Computed values

GGA-PBEsol run on Ca8Zn6AlCd (Cmmm, no. 65) finished: D(E) averaged from about 0.4 eV below to about 0.4 eV above EF = 0.647 states/eV per atom
r²SCAN run on RhNiCu2Al4 (Amm2, no. 38) finished: D(E) averaged from about 0.4 eV below to about 0.4 eV above EF = 0.288 states/eV per atom